Calculated properties

[harmonic transition-state theory on rev-vdW-DF2] elementary step CH3OH(ad) → CH2OH(ad) + H(ad) on acac-modified Rh(111) (ligand density 1.9 nm⁻²), 1.57 nm² cell, acac: acetylacetonate (remark: this method missed its lab check on clean surfaces' barriers; the barrier may be too high, as the path starts above the reactants' lowest state): log10 of the forward rate constant in s⁻¹ (200 °C) = 6.4, log10 of the forward rate constant in s⁻¹ (300 °C) = 7.5, log10 of the forward rate constant in s⁻¹ (400 °C) = 8.3, log10 of the backward rate constant in s⁻¹ (300 °C, per site at unit coverages) = 8.9
[transition-state theory on r2SCAN+rVV10 with PBEsol's prefactor] single Mg adatom at a square-microfacet (A-type) step on the Pt(111) surface (remark: this method missed its lab check on barriers; the slab's magnetism may be an artefact): rate per path of descending the step by a hop (25 °C) = 1.7e+06 s⁻¹, rate per path of descending the step by a hop (100 °C) = 3.2e+07 s⁻¹, rate per path of descending the step by a hop (250 °C) = 8.7e+08 s⁻¹, rate per path of descending the step by a hop (400 °C) = 5.5e+09 s⁻¹
[HSE06 on r2SCAN geometries] amorphous mixed oxide of indium, gallium and zinc in the atomic proportions 1:2:1, In atom (bonded to 5 O at 2.01 to 2.27 Å), defect-free quenched configuration #6 (remark: such values missed their lab check, which had only other elements; a learned potential made the glass): quadrupole coupling C_Q of ¹¹⁵In = -164 MHz
[ωB97M-V//r2SCAN+rVV10] bixbyite-structure Y2O3(111) surface hydroxylated with 3.1 bridge-bonded OH per nm², reaction OH* + aniline → NHPh* + H2O (surface group's replacement), surface supercell of 1.94 nm² (remark: not checked against measurements; a higher saddle may lie on the way; the path ends above the lowest product, and the step's own rise may be far lower; the product isn't quite the equation's): overall barrier (largest rise from any state to a later one, desorption included) = 2.19 eV
[CCSD(T)//ωB97X-D3(BJ)] gas-phase dissociative ionization e⁻ + ZnMe(NC4H8) → ZnMe + NC4H8⁺ (rearranged) + 2 e⁻, ligand: pyrrolidino (remark: not checked against measurements): thermochemical threshold energy at 0 K = 8.41 eV
[rev-vdW-DF2 on r2SCAN+rVV10 geometries] amorphous WO3, reaction W-O + NH3 → W-NH2 + H-O of one molecule with one W-O bond, at one 1.69 Å bond picked as typical, with the attacked W bonded to 6 O, and the leaving O to 1 W (remark: barely checked against measurements; a learned potential made the glass; other bonds change too; its cells are open ones, with large voids; probably about 0.2 eV too low, to judge by coupled cluster on molecules; the search is unsure in glasses with a metal; includes the molecule's move from another atom, where it may react more easily; the attacked bond doesn't fully break): activation barrier (from the molecule's lowest state beside the bond) = 2.11 eV
[RPBE//r2SCAN+rVV10] LaF3(0001), ligand transfer F* + AlH(CH3)2 → H* + AlF(CH3)2, which hands H to a top La atom (originally bonded to 9 F), 1.33 nm² cell (remark: r2SCAN+rVV10 missed its lab check on barriers; a higher saddle may lie on the way; a lower path may exist; other bonds change too; the barrier may be largely the molecule's release from another site; the saddle may be that of another motion): activation barrier (from the adsorbed state) = 0.92 eV, transition-state energy (relative to the separated reactants) = 0.20 eV, reverse barrier (from the adsorbed products) = 0.50 eV, overall barrier (largest rise from any state to a later one, desorption included) = 1.14 eV
[PBEsol ΔSCF on r2SCAN+rVV10 geometries] 4H-SiC (11-20), clean, C atom (bonded to 3 H and C) of intact adsorbed acetic acid, θ = 0.93 nm⁻² (remark: at best metastable, as a reacted form is lower): core-level C 1s binding energy (from the vacuum level of the adsorbate-free surface, calibrated to one measured line) = 290.02 eV, core-level C 1s binding-energy shift (relative to the substrate's own line) = 1.92 eV
[PBEsol ΔSCF on HSE06 geometries] film of HfO2 on SiO2-covered Si(001), Hf atom (bonded to 6 O at 1.95 to 2.49 Å; 0.8 Å into the amorphous SiO2 from the SiO2/HfO2 interface nearest the channel's lower face) in a stack (remark: atoms' shifts narrowly missed their lab check; one small model of the interface; a final state kept from drawing electrons into an empty level; the frozen core made Hf's shifts 21% too large in test molecules; includes this model's interface dipole): core-level Hf 4f binding-energy shift (relative to the mean line inside the amorphous HfO2) = 0.45 eV, initial-state part of the Hf 4f shift (relative to the mean line inside the amorphous HfO2) = 0.22 eV, final-state (screening) part of the Hf 4f shift (relative to the mean line inside the amorphous HfO2) = 0.23 eV
[rev-vdW-DF2] MoF6 adsorbed on Mo(110) precovered with 10.7 CO per nm², 1.12 nm² cell: shortest bond from adsorbate F to surface Mo = 2.11 Å, longest Mo-F bond length within the adsorbate = 2.03 Å
[RPBE//r2SCAN+rVV10] OH-terminated α-cristobalite SiO2(101) (4.9 single silanols/nm²), etch step (*CH2)SiF2(CH3) + HF(g) + H2O(g) → *CH3 + H2O(g) + SiF3(CH3)(g) (HF breaking the last Si-C back bond, with H2O as the proton's relay), cell area 1.63 nm² (remark: r2SCAN+rVV10 missed its lab check on barriers): activation barrier (from the adsorbed state) = 2.23 eV, transition-state energy (relative to the separated reactants) = 1.53 eV, reverse barrier (from the adsorbed products) = 3.14 eV
[r2SCAN ΔSCF on r2SCAN+rVV10 geometries] bare Co(0001) slab, surface Co atom (bonded to 9 Co, and to Al of the adsorbate; level with the adsorbate-free surface's top heavy atom; one of 3 alike) beside the adsorbed product of the step AlMe* → Al* + Me* (earlier: AlMe3 monomer dissociates at its bond to Me, then the fragment gives Me to the face), θ = 1.19 nm⁻² (remark: its lab check passed, but had no case like this; the product may have lower forms; about the mean of a spin-split line): core-level Co 2p3/2 binding-energy shift (relative to the substrate's own line) = -0.02 eV, initial-state part of the Co 2p3/2 shift (relative to the substrate's own line) = -0.12 eV, final-state (screening) part of the Co 2p3/2 shift (relative to the substrate's own line) = 0.10 eV
[binary-encounter-Bethe (BEB) theory on Hartree-Fock orbitals with an ωB97M-V threshold] gaseous TaFCl, name: chlorofluorotantalum (remark: not checked against measurements; a ground state's spin is unsure): electron-impact ionization rate coefficient (Maxwellian electrons, kT = 2 eV) = 4.9e-16 m³/s
[DD-PBE0] an interstitial O2 molecule in amorphous In-Ga oxide (In:Ga = 1:5) (remark: a learned potential made the glass; not checked against measurements, and a related check on crystals missed): standard deviation over sites beside voids of the effective correlation energy U = 0.37 eV
[HSE06 on r2SCAN geometries] amorphous In-Zn mixed oxide with a molar In-to-Zn ratio of 5:1, O atom (bonded to 3 In and 1 Zn; 2.85 Å from the defect) at an O vacancy holding two H (charge 0; as two H on metals; the missing O was bonded to 2 In and 1 Zn; nearest metals Zn at 1.9 Å, In at 2.2 Å, In at 2.4 Å, Zn at 3.2 Å and In at 3.4 Å) (remark: such values missed their lab check; a learned potential made the glass; the structure isn't a minimum in HSE06): quadrupole coupling C_Q of ¹⁷O = 1.53 MHz
[rev-vdW-DF2] F adsorbed on Cu(100), least strongly bound atom of the F adlayer (5.1 nm⁻², 3 per cell), lowest-energy site, other adatoms remaining on the surface: height of F above the clean surface's top atoms = 1.52 Å, distance from F to the nearest Cu = 1.96 Å, distance from F to the nearest other F of the layer = 3.82 Å, Bader charge of F = -0.67 e